Simulation summary

Ti2FeAuCo2Al2 (space group P-4m2), +0.75% biaxial strain in the (001) plane by PBEsol+DMFT => largest persistent d-electron local moment in the paramagnet 0.749 μ_B, max. instantaneous d moment 1.691 μ_B, QP mass enhancement 1.943
FePt3 (space group I4/mmm) by PBEsol+DMFT (remark: not the ground state) => largest persistent d-electron local moment in the paramagnet 2.751 μ_B, max. instantaneous d moment 2.930 μ_B
FeCu12In3 (space group P4/mmm), +4.5% uniaxial strain along [100], other dimensions held by PBEsol+DMFT => largest persistent d-electron local moment in the paramagnet 2.447 μ_B, max. instantaneous d moment 2.647 μ_B
V2S3Se (space group P3m1) by PBEsol+DMFT => largest persistent d-electron local moment in the paramagnet 0.492 μ_B, max. instantaneous d moment 1.832 μ_B, QP mass enhancement 1.488